Q: What does DFT (r2SCAN) give for a RhScAs(001) slab (Pnma, no. 62) (3.7 Å film)?
A: The surface formation energy is 1.5 J/m^2.

Q: What does PET-OMat-S (machine-learned potential) give for B4Si4Ge4As3P (P2)?
A: The ΔH_f is 0.0 eV atom⁻¹.

Q: What does hybrid DFT (HSE06) give for a Mo3ZrC2N2(010) slab (C2/m, no. 12) (5.9 Å film) (remark: doubtful: it includes the strain energy of another functional's geometry)?
A: The surface formation energy is 2.5 J/m^2.

Q: What does hybrid DFT (HSE06) give for Cu_{Ge} in Mg2GeO4 (magnesium orthogermanate) (Fd-3m, no. 227) (12.5% Cu)?
A: The cell parameter a is 8.257 Å, the average distance from the impurity site to the 4 nearest atoms is 1.833 Å and the volume change per atom is 0.357 %.

Task: estimate the r2SCAN+SOC result for the (110) surface of BaSr4Ca (P4/mmm) (13.3 Å film) (remark: doubtful: the cells may differ in a second way, such as a distortion that only some of them made, so their differences needn't come from the stated change).
Answer: vacuum work function 2.6 eV

Q: What does hybrid DFT (HSE06) give for Ge_{Ga} (site 3 of 7) in Ga7P3As2Sb2 (Cm, no. 8) (7.14% Ge)?
A: The computed largest E_g near the Fermi energy is 0.772 eV and the computed energy gap between occupied and unoccupied states is 0.000 eV.

Q: What does DFT (PBEsol) give for Va_{Ru} (q = 0) (6-fold site) in Ru7Ta6 (R-3m, no. 166) (52-atom cell, Ta-rich)?
A: The defect formation enthalpy ΔH_f is 1.8 eV.

Task: estimate the r2SCAN+D3(BJ) result for Zn_{Al} (site 1 of 3) in ordered In0.125Ga0.5Al0.375Se (P3m1, no. 156) (1 in 12).
Answer: cell parameter a 3.791 Å, c lattice constant 32.26 Å, average distance from the impurity site to the 4 nearest atoms 2.450 Å and volume change per atom -0.641 %

Task: estimate the DFT (r2SCAN) result for Zn4Pt3Rh (P4/mmm, no. 123).
Answer: ΔH_f -0.6 eV atom⁻¹

Q: What does PET-OMat-S+D3(BJ) (machine-learned potential) give for In substituting for Ru in RuAl2 (Fddd) (1 in 8)?
A: The substitution energy E_sub is 4.5 eV.

Task: estimate the DFT (r2SCAN) result for InAl3As2Sb2 (R3m).
Answer: electron band mass 0.11 mₑ

Task: estimate the DFT (r2SCAN) result for Va_{As} (q = 0) (site 1 of 2) in La6GeAs3S2 (P-1, no. 2) (36-atom cell, from the pure elements).
Answer: defect formation enthalpy ΔH_f 4.0 eV

Task: estimate the HSEsol result for In2AuBaGe (I4mm, no. 107).
Answer: average DOS within approximately ±0.2 eV of the Fermi level 0.257 states/eV per atom

Q: What does DFT (r2SCAN) give for Va_{Ba} (q = 0) (site 2 of 2) in BaSb (P-62m, no. 189) (36-atom cell, Ba-rich)?
A: The defect formation enthalpy ΔH_f is 4.4 eV.

Task: estimate the optB86b-vdW result for a NiNbGe(100) slab (Pnma, no. 62) (9.4 Å film) (remark: doubtful: it includes the strain energy of another functional's geometry).
Answer: surface formation energy 2.8 J/m^2

Q: What does DFT (PBEsol) give for Va_{Ti} (q = 0) (next to 6 C) in Ti4C3N (Pm-3m, no. 221) (32-atom cell, from the pure elements)?
A: The defect formation enthalpy ΔH_f is 8.4 eV.